First-principles data

When MoPt(001) (Pmma, No. 51) (slab: large) is calculated with DFT-r2SCAN, the ΔE_F* (r2SCAN) is -0.64 eV.
When the (10-11) surface of KIn3Ta3WO12 (R-3m) is calculated with DFT-r2SCAN, the specific surface energy is 0.9 J m-2.